r2SCAN gives BN [P63mc] (wurtzite-type, stretched along [2-1-10] with transverse and shear stresses relaxed to zero) a length of the most stretched B–N bond at 12.5% tensile strain of 1.691 angstrom and a length of the most stretched B–N bond at 15% tensile strain of 1.720 angstrom.